DFT (r2SCAN) gives an In atom (bonded to 5 O; to 6 O without the defect; 2.20 Å from the defect) at an O vacancy (charge +2; the missing O was bonded to 1 In and 3 Zn; nearest metals Zn at 2.2 Å, In at 2.2 Å, Zn at 2.4 Å, Zn at 2.5 Å and Zn at 3.3 Å) in non-crystalline InGaZnO$_{4}$ (remark: not checked against measurements; a learned potential made the glass; without the cell's charged background, about 0.2 eV higher per unit of positive charge; with the core hole its sign may differ) an In 1s binding energy shift in the initial-state approximation, relative to the In mean in the pristine film of 0.19 eV and an initial-state In 1s core-level binding energy shift relative to the same atom in the defect-free structure of 0.70 eV. DFT (r2SCAN) predicts that an In atom (bonded to 5 O and 1 H; to 6 O without the defect; 2.37 Å from the defect) at an O vacancy holding two H (charge +2; as one H on metal and a hydroxyl; the missing O was bonded to 3 In and 1 Zn; nearest metals Zn at 1.8 Å, In at 2.1 Å, In at 2.4 Å, In at 2.4 Å and Ga at 3.8 Å) in amorphous In-Ga-Zn oxide (In:Ga:Zn = 2:1:1) (remark: not checked against measurements; a learned potential made the glass; without the cell's charged background, about 0.2 eV higher per unit of positive charge; with the core hole its sign may differ) has an In 1s binding energy shift in the initial-state approximation, relative to the In mean in the pristine film of 0.52 eV and an initial-state In 1s core-level binding energy shift relative to the same atom in the defect-free structure of 0.81 eV. DFT (r2SCAN) gives an In atom (bonded to 6 O; 3.21 Å from the defect) at interstitial H (charge +1; as a hydroxyl; nearest metals In at 2.5 Å, In at 2.5 Å, In at 2.7 Å, In at 2.8 Å and In at 2.9 Å) in non-crystalline In$_{2}$O$_{3}$ (remark: not checked against measurements; a learned potential made the glass; without the cell's charged background, about 0.2 eV higher per unit of positive charge; with the core hole its sign may differ) an In 1s binding energy shift in the initial-state approximation, relative to the In mean in the pristine film of -0.25 eV and an initial-state In 1s core-level binding energy shift relative to the same atom in the defect-free structure of 0.21 eV. DFT (r2SCAN) gives an In atom (bonded to 4 O; 3.73 Å from the defect) at interstitial H (charge +1; as a hydroxyl; nearest metals Ga at 2.4 Å, In at 2.6 Å, In at 2.9 Å, Zn at 3.0 Å and Ga at 3.1 Å) in a-InGaZnO (In:Ga:Zn = 2:3:1) (remark: not checked against measurements; a learned potential made the glass; includes a lasting rearrangement of the glass; without the cell's charged background, about 0.2 eV higher per unit of positive charge; with the core hole its sign may differ) an In 1s binding energy shift in the initial-state approximation, relative to the In mean in the pristine film of 0.49 eV and an initial-state In 1s core-level binding energy shift relative to the same atom in the defect-free structure of 0.07 eV. DFT (r2SCAN) gives an In atom (bonded to 5 O; to 6 O without the defect; 2.45 Å from the defect) at interstitial H (charge -1; as a hydroxyl; nearest metals Ga at 2.3 Å, In at 2.4 Å, In at 2.6 Å, Zn at 2.7 Å and In at 2.7 Å) in a-InGaZnO (In:Ga:Zn = 4:1:1) (remark: not checked against measurements; a learned potential made the glass; metals trap two of the electrons, and in HSE06 such forms are almost never as stable as charge +1; without the cell's charged background, about 0.2 eV higher per unit of positive charge; with the core hole its sign may differ) an In 1s binding energy shift in the initial-state approximation, relative to the In mean in the pristine film of 0.16 eV and an initial-state In 1s core-level binding energy shift relative to the same atom in the defect-free structure of 0.25 eV. DFT (r2SCAN) predicts that an In atom (bonded to 5 O; to 6 O without the defect; 2.49 Å from the defect) at an O vacancy holding one H (charge -1; as H on metal; the missing O was bonded to 2 In and 2 Zn; nearest metals In at 1.6 Å, In at 1.9 Å, In at 2.5 Å, Zn at 2.5 Å and Zn at 2.8 Å) in a-InGaZnO (In:Ga:Zn = 5:1:6) (remark: not checked against measurements; a learned potential made the glass; it may ionize in a larger cell; metals trap two of the electrons, and in HSE06 such forms are almost never as stable as charge +1; includes a lasting rearrangement of the glass; without the cell's charged background, about 0.2 eV higher per unit of positive charge; with the core hole its sign may differ) has an In 1s binding energy shift in the initial-state approximation, relative to the In mean in the pristine film of -0.03 eV and an initial-state In 1s core-level binding energy shift relative to the same atom in the defect-free structure of 0.20 eV. DFT (r2SCAN) gives an In atom (neighbours O at 2.07, 2.10, 2.12, 2.26 and 2.36 Å; H at 1.87 Å; nearest metal Ga at 3.04 Å; 1.87 Å from the defect) at interstitial H (charge -1; as H on metal; nearest metals In at 1.9 Å, In at 2.0 Å, In at 2.4 Å, Ga at 2.7 Å and Ga at 3.2 Å) in amorphous indium gallium oxide with an atomic In:Ga ratio of 2:1 (remark: not checked against measurements; a learned potential made the glass; usually not the lowest form at this charge; without the cell's charged background, about 0.2 eV higher per unit of positive charge; with the core hole its sign may differ) an In 1s binding energy shift in the initial-state approximation, relative to the In mean in the pristine film of -0.23 eV and an initial-state In 1s core-level binding energy shift relative to the same atom in the defect-free structure of 0.35 eV. DFT (r2SCAN) predicts that an In atom (bonded to 5 O; 2.48 Å from the defect) at interstitial H (charge -1; as a hydroxyl; nearest metals In at 2.5 Å, Zn at 2.5 Å, In at 2.9 Å, Zn at 3.0 Å and In at 3.2 Å) in amorphous In-Ga-Zn oxide (In:Ga:Zn = 2:2:1) (remark: not checked against measurements; a learned potential made the glass; metals trap two of the electrons, and in HSE06 such forms are almost never as stable as charge +1; includes a lasting rearrangement of the glass; without the cell's charged background, about 0.2 eV higher per unit of positive charge; with the core hole its sign may differ) has an In 1s binding energy shift in the initial-state approximation, relative to the In mean in the pristine film of 0.35 eV and an initial-state In 1s core-level binding energy shift relative to the same atom in the defect-free structure of -0.05 eV. DFT (r2SCAN) gives an In atom (bonded to 5 O; 3.73 Å from the defect) at an O vacancy holding one H (charge +1; as H on metal; the missing O was bonded to 1 In, 1 Ga and 2 Zn; nearest metals Zn at 1.8 Å, Zn at 2.1 Å, In at 2.5 Å, Ga at 2.9 Å and Zn at 3.4 Å) in a-InGaZnO (In:Ga:Zn = 4:2:3) (remark: not checked against measurements; a learned potential made the glass; without the cell's charged background, about 0.2 eV higher per unit of positive charge; with the core hole its sign may differ) an In 1s binding energy shift in the initial-state approximation, relative to the In mean in the pristine film of -0.10 eV and an initial-state In 1s core-level binding energy shift relative to the same atom in the defect-free structure of -0.05 eV. DFT (r2SCAN) predicts that an In atom (bonded to 6 O; 3.24 Å from the defect) at interstitial H (charge -1; as H on metal; nearest metals Ga at 1.6 Å, Ga at 2.0 Å, Ga at 2.8 Å, In at 3.2 Å and In at 3.2 Å) in amorphous indium gallium oxide with an atomic In:Ga ratio of 1:1 (remark: not checked against measurements; a learned potential made the glass; usually not the lowest form at this charge; without the cell's charged background, about 0.2 eV higher per unit of positive charge; with the core hole its sign may differ) has an In 1s binding energy shift in the initial-state approximation, relative to the In mean in the pristine film of 0.18 eV and an initial-state In 1s core-level binding energy shift relative to the same atom in the defect-free structure of -0.04 eV.